Calculated properties

crystal & system & functional & remark & DOS at the Fermi level in cation layer 7 [per eV per cation] & DOS at the Fermi level in cation layer 8 [per eV per cation] \\
\hline
TiN/o-Hf$_{0.5}$Zr$_{0.5}$O$_2$/TiN stack in short circuit ((001)-oriented Pca2_1 film, Ti-terminated (111) electrodes) & 8 cation planes thick, ordered alloy, rock-salt TiN strained to fit the film, single domain, polarization counted from cubic fluorite, with Ga in place of all the outermost cations and 1/2 O removed for each outermost cation at its top interface, polarized away from the top interface, planes counted from the interface that the polarization points away from & r2SCAN+rVV10 & not checked against measurements; an interface reacted; the film became distorted at an interface & 0.036 & 0.30 \\
w-Al$_{0.67}$Sc$_{0.33}$N(0001) capacitor (Pt(111) electrodes, shorted, V = 0) & 8 cation planes thick, ordered alloy with zigzag chains of the rarer cation, fcc Pt strained to fit the film, single domain, with In in place of all the outermost cations at its top interface, polarized toward the top interface, planes counted from the interface that the polarization points away from & r2SCAN+rVV10 & not checked against measurements & 0.013 & 0.11 \\
orthorhombic (Pca2_1) HfO$_2$(001) ferroelectric capacitor with Pt(110) electrodes at zero bias & 8 cation planes thick, fcc Pt strained to fit the film, abrupt single-domain model, polarization counted from cubic fluorite, polarized from bottom to top, with one O moved from the film's outermost layer into the electrode at the top interface, one per 79 Å², neutral cell, planes counted from the interface that the polarization points away from & r2SCAN+rVV10 & not checked against measurements; the electrode is strained by up to 6.2%; an electrode reconstructed; the defect may be spread over several sites & 0.0036 & 0.056 \\